DFT results

With ωB97M-V/SMD//B3LYP-D4, we obtain for the fifth transition state in the aqueous cleavage of the Si-N bond of Si(NH2)2F-NHSiH3 (a cluster model of silicon nitride) by H3PO4 (3 further explicit waters, etchant at 1 mol/L, associative path; at this point: Si-N breaks) a Wiberg index of the scissile Si–N bond to the leaving group of 0.04, a q_IAO(central Si) of 1.90 e and an IAO-derived partial atomic charge on the N being displaced of -1.02 e.
Calculations on the second TS in the Si-N bond-breaking reaction of the SiCN model cluster Si(OH)3-NHSi(CH3)3 with HF2⁻(aq) (3 further explicit waters, etchant at 1 mol/L, associative path; at this point: Si-N breaks) with ωB97M-V/SMD//B3LYP-D4 yield a Wiberg index of the scissile Si–N bond to the leaving group of 0.24, a q_IAO(central Si) of 1.92 e and an IAO-derived partial atomic charge on the N being displaced of -0.95 e.